Calculated properties

r2SCAN+rVV10 gives the ligand transfer F* + Ti(NMe2)4 → NMe2* + TiF(NMe2)3, which hands NMe2 to a top Hf atom (originally bonded to 6 F) on HfF$_4$ surface with (100) orientation (1.52 nm² cell) (remark: this method missed its lab check on barriers; a higher saddle may lie on the way; a lower path may exist) an activation energy from the adsorbed state of 0.21 eV, a ΔE$_{TS}$ (relative to the separated reactants) of -1.85 eV and a reverse barrier height referenced to the adsorbed products of 0.17 eV.
HSE06 gives Ge$_{Si}$-Hf$_{Si}$ in beta-silicon nitride (#176) (charge -1, spin 1/2, about C1 symmetry, nucleus: N with 3 Si at 1.72 to 1.76 Å, 3.18 Å from the atom with the most spin) (remark: this charge is never the stable one) a ¹⁴N A-tensor eigenvalue of smallest magnitude of 32.2 MHz, a ¹⁴N A-tensor eigenvalue of intermediate magnitude of 32.4 MHz, a ¹⁴N HFC tensor principal value of greatest magnitude of 37.7 MHz and a core-polarization contribution to the ¹⁴N isotropic hyperfine coupling constant of -0.97 MHz.
HSE06 gives Mg$_{Si}$-C$_{i}$ in 4H-silicon carbide (4H polytype, charge -1, spin 1/2, on the quasi-cubic site of Si, about Cs symmetry, nucleus: Mg with 5 C at 2.05 to 2.22 Å, part of the defect, 2.22 Å from the atom with the most spin) an e²qQ/h for ²⁵Mg of 17.1 MHz, a quadrupolar asymmetry parameter η$_Q$ of 0.22 and a ∫(ρ↑ − ρ↓) dV over the atom's Voronoi cell of 0.001 electrons.
TASK predicts that a Si vacancy near the interface of nitrided SiO2 on Si0.75Ge0.25(110) strained to Si (2.7 Å into the Si0.75Ge0.25 from interface 1, at a site bonded to 2 Ge + 2 Si) (remark: one site in one model; one charge is only metastable; a nearby site is lower; a lower state of another sort isn't counted; includes a wider rearrangement of the stack; its rebonding leaves an atom further out short of a bond; not converged with the cell's size; the same calculation in HSE06 missed its lab check) has an E(+2/+1) − E$_V$, with E$_V$ of Si$_{0.75}$Ge$_{0.25}$ of -0.53 eV.
PBEsol on r2SCAN geometries predicts that the point defect Ni$_{Ir}$ in iridium monosilicide (#62) (remark: not checked against measurements) has a dissolution energy of Ni with elemental bulk Ni and Ir as reference states of 0.03 eV.
rev-vdW-DF2 gives the decomposition of surface-bound CFO to surface-bound CF and O on Ru(0001) already carrying 9.8 O adatoms per nm² (1.02 nm² cell) (remark: the barrier may be too high, as the path starts above the reactants' lowest state; the layer rearranges into a higher form than its reference, and a lower one may exist) a d(O–C) at the transition state for the bond being cleaved of 1.87 Å, an abs(ν$_{imag}$) at the TS, rigid slab of 548 1/cm, a net adsorbate charge at the transition state from Bader analysis of -0.80 e and a ΔZPE‡ (forward) of -0.05 eV.
CCSD(T)//ωB97X-D3(BJ) predicts that the gas-phase dissociative electron attachment e⁻ + WO2H(OiPr) → W(O)H(OiPr) + O⁻ (remark: not checked against measurements; some of this molecule's thresholds have a large triples correction) has a 0 K thermochemical threshold energy of 6.08 eV.
LAK on r2SCAN geometries predicts that a Ga atom (bonded to 5 O at 1.85 to 1.97 Å) in amorphous In-Ga-Zn oxide (In:Ga:Zn = 1:4:1) (defect-free, quenched sample 4) (remark: such values missed their lab check; a learned potential made the glass) has a NQCC C_Q for Ga-71 of 13.3 MHz.
PBEsol gives tetragonal (P42/nmc) Hf0.5Zr0.5O2 with Sc on 3.12% of the cation sites and H on 1.56% of the anion sites (stress-free, one quasi-random Zr16Hf15ScO63H cell) (remark: the same calculation in r2SCAN+rVV10 missed its lab check; functionals disagree widely) an average clamped static dielectric constant of 60.7, a lowest principal low-frequency permittivity at constant strain, electronic plus ionic of 19.2, an intermediate principal clamped static permittivity ε^S of 80.8 and a largest principal static relative permittivity ε^S of 82.2.
PBEsol (partly with r2SCAN force constants) + T-matrix and Boltzmann transport predicts that the point defect P$_{i}$ in alpha-gallium(III) nitride (neutral, 1 unpaired electron, 1e20 defects/cm³) (remark: the same calculation in r2SCAN missed its lab check; leaves out scattering by the defect's spin or reorientation; from a small supercell, whose images affect the defect strongly) has a mean phonon relaxation rate due to defect scattering at 1 THz of 0.24 ns⁻¹, a mean phonon relaxation rate due to defect scattering at 1.5 THz of 1.5 ns⁻¹, a mean phonon relaxation rate due to defect scattering at 2 THz of 6.8 ns⁻¹, a mean phonon relaxation rate due to defect scattering at 3 THz of 130 ns⁻¹, a mean phonon relaxation rate due to defect scattering at 4 THz of 110 ns⁻¹ and a mean phonon relaxation rate due to defect scattering at 6 THz of 85 ns⁻¹.
r2SCAN+rVV10 predicts that the reaction O-H* + AlMe2(OiPr) → O-AlMe(OiPr)* + CH4 (first ligand exchange) on hydroxylated monoclinic ZrO2(-111), with 2.3 terminal OH, 2.3 bridging OH and 2.3 H2O per nm² (1.33 nm² cell) (remark: this method missed its lab check on barriers; other bonds change too) has an activation energy from the adsorbed state of 0.60 eV.
HSE06 predicts that Be$_{Ga}$-Ca$_{Ga}$ in monoclinic gallia (charge -1, spin 1/2, on the Ga site with 4 O at a mean 1.84 Å and the Ga site with 6 O at a mean 2.00 Å, about C1 symmetry, nucleus: Be with 4 O at 1.63 to 1.73 Å, part of the defect, 1.73 Å from the atom with the most spin) has a p contribution to the site's PAW-sphere spin magnetisation of -0.006 electrons.
RPBE predicts that Cu diffusion along the Σ5 (310)[001] symmetric tilt grain boundary in fcc Ir (remark: the same calculation in r2SCAN missed its lab check) has a segregation energy referenced to the solute's lowest-energy site in bulk Ir (negative values favor segregation) of -0.28 eV.
DD-PBE0 on HSE06 geometries predicts that Cu$_{Zn}$-Mg$_{Zn}$ in wurtzite zinc(II) oxide (charge +1, spin 1, about C1 symmetry, nucleus: Cu with 4 O at 1.89 to 1.90 Å, part of the defect and with the most spin) has a ∫(ρ↑ − ρ↓) dV over the atom's Voronoi cell of 0.996 electrons.
r2SCAN on r2SCAN+rVV10 geometries gives the reaction Ti-O + NH3 → Ti-NH2 + H-O of one molecule with one Ti-O bond in amorphous SrTiO3 (at the bond with the lowest transition state found) (remark: barely checked against measurements; a learned potential made the glass; probably about 0.2 eV too low, to judge by coupled cluster on molecules; the search is unsure in glasses with a metal; the attacked bond doesn't fully break) an E$_{act}$ with respect to the molecule's most favorable state next to the bond of 0.17 eV.
HSE06 predicts that the point defect Ir$_{Be}$ in alpha-beryllia has a shortest Ir–O separation, defect charge +3 of 1.81 Å, an iridium displacement from the lattice site in the +3 charge state of 0.28 Å, a shortest Ir–O separation, defect charge +2 of 1.89 Å, an iridium displacement from the lattice site in the +2 charge state of 0.30 Å, a shortest Ir–O separation, defect charge +1 of 1.97 Å and an iridium displacement from the lattice site in the +1 charge state of 0.26 Å.